Computed values

## Pd5AuCu2 [I4/mmm], neutral N interstitial, 32-atom cell, from the pure elements
r2SCAN+rVV10+SOC results
formation energy: 1.75 eV

## hexagonal PdLaMg [P6̄2m, hexagonal], neutral La-on-Mg antisite defect (LaMg), 27-atom cell, chemical potentials of the pure elements
HSE results
remark: doubtful: it includes the strain energy of another functional's geometry
formation energy: 0.74 eV

## tetragonal Rb₂TeO₄ [I4/mmm, tetragonal], neutral F interstitial (Fᵢ), 35-atom cell, chemical potentials of the pure elements
r2SCAN+rVV10 results
formation energy: -0.07 eV

## rhombohedral Ga₃In₄N₇ [R3m, rhombohedral], neutral N vacancy (VN) (site 5 of 7), 42-atom cell, chemical potentials of the pure elements
PET-OMat-S (machine-learned potential) results
formation energy: 0.76 eV

## tetragonal ordered Ta₀.₈Nb₀.₂ [I4/m, tetragonal], neutral Nb vacancy (VNb), 25-atom simulation cell, Nb-rich chemical potentials
GGA-PBEsol results
formation energy: 3.19 eV

## Zr3Co2Cu3 [P31m], neutral Cu-on-Zr antisite, 24-atom cell, from the pure elements
PET-OMat-S (machine-learned potential) results
formation energy: 1.70 eV

## orthorhombic CoFe₃ [Cmmm, orthorhombic], neutral Fe vacancy (VFe) (site 1 of 3), 32-atom simulation cell, Co-rich chemical potentials
r2SCAN+rVV10 results
remark: doubtful: it includes the strain energy of another functional's geometry
formation energy: 2.62 eV

## trigonal ordered ZrSb₀.₅As₀.₂₅P₀.₂₅ [P3̄m1, trigonal], neutral Zr vacancy (VZr) (3-fold site), 32-atom cell, chemical potentials of the pure elements
OFR2 results
remark: doubtful: it includes the strain energy of another functional's geometry
formation energy: 3.70 eV

## monoclinic Al₅Ti₂Zr [C2/m, monoclinic], neutral Zr vacancy (VZr), 32-atom cell, chemical potentials of the pure elements
GGA-PBEsol results
remark: doubtful: it relaxed to a cell whose proportions differ from the given one's by over 8%
formation energy: 2.89 eV

## monoclinic ZnRhY₆ [C2/m, monoclinic], neutral Rh vacancy (VRh), 32-atom cell, chemical potentials of the pure elements
DFT-LDA results
remark: doubtful: it includes the strain energy of another functional's geometry
formation energy: 2.25 eV

## cubic ordered TaW₀.₅Mo₀.₅ [Fm3̄m, cubic], neutral W vacancy (VW), 32-atom cell, chemical potentials of the pure elements
PET-OMat-S (machine-learned potential) results
formation energy: 3.13 eV

## triclinic ordered Zr₀.₅Ti₀.₅VSi₄ [P1, triclinic], neutral N interstitial (Nᵢ), 36-atom cell, chemical potentials of the pure elements
PET-OMat-S (machine-learned potential) results
formation energy: 0.56 eV

## YPdAuIn [F-43m], neutral Pd vacancy, 32-atom cell, from the pure elements
GGA-PBEsol results
formation energy: 0.95 eV

## monoclinic Mo₂W₅Nb [C2/m, monoclinic], neutral H interstitial (Hᵢ), 24-atom cell, chemical potentials of the pure elements
GGA-PBEsol results
formation energy: 0.40 eV

## orthorhombic NbCa₃N₃ [Cmcm, orthorhombic], neutral Ca vacancy (VCa) (5-fold site), 28-atom cell, chemical potentials of the pure elements
GGA-PBEsol results
formation energy: 3.71 eV

## tetragonal Bi₃O₄Br [P4/mmm, tetragonal], neutral Bi vacancy (VBi) (8-fold site), 32-atom cell, chemical potentials of the pure elements
MACE-MPA-0+D3(BJ) (machine-learned potential) results
formation energy: 5.95 eV

## triclinic TiYLaO₅ [P1, triclinic], neutral Ti-on-La antisite defect (TiLa), 32-atom cell, chemical potentials of the pure elements
r²SCAN results
remark: doubtful: the cell isn't fully relaxed
formation energy: 1.37 eV

## Pd4Cu3In2 [C2/m], neutral Cu-on-Pd antisite (next to 6 Cu, 3 In and 3 Pd), 36-atom cell, from the pure elements
r2SCAN+SOC results
remark: doubtful: it includes the strain energy of another functional's geometry
formation energy: 0.67 eV

## monoclinic ordered Sn₀.₄Ge₀.₆S₀.₄Se₀.₆ [Cm, monoclinic], neutral Ge-on-Se antisite defect (GeSe) (site 3 of 3), 30-atom cell, chemical potentials of the pure elements
PET-OMat-S (machine-learned potential) results
formation energy: 1.54 eV

## triclinic Pt₂Mg₅ [P1̄, triclinic], neutral Mg vacancy (VMg) (next to 8 Mg and 4 Pt), 28-atom simulation cell, Pt-rich chemical potentials
GGA-PBEsol results
formation energy: 0.78 eV

## hexagonal ordered LaAs₀.₅Sb₀.₅ [P6₃/mmc, hexagonal], neutral La vacancy (VLa), 32-atom cell, chemical potentials of the pure elements
rev-vdW-DF2 results
remark: doubtful: it includes the strain energy of another functional's geometry
formation energy: 5.56 eV

## NbVGe2Sb2 [P4mm], neutral V-on-Nb antisite, 24-atom cell, from the pure elements
DFT-LDA results
remark: doubtful: it includes the strain energy of another functional's geometry
formation energy: 0.80 eV

## monoclinic ordered Ta₀.₁₂₅Nb₀.₈₇₅As₀.₁₂₅P₀.₈₇₅ [P2, monoclinic], neutral Ta-on-Nb antisite defect (TaNb) (site 1 of 5), 32-atom cell, chemical potentials of the pure elements
GGA-PBEsol results
formation energy: 0.15 eV

## orthorhombic ordered Sn₀.₀₆₂₅Si₀.₄₃₇₅Ge₀.₅ [Amm2, orthorhombic], neutral Sn-on-Si antisite defect (SnSi) (site 3 of 4), 48-atom cell, chemical potentials of the pure elements
r2SCAN+SOC results
remark: doubtful: it includes the strain energy of another functional's geometry
formation energy: 0.15 eV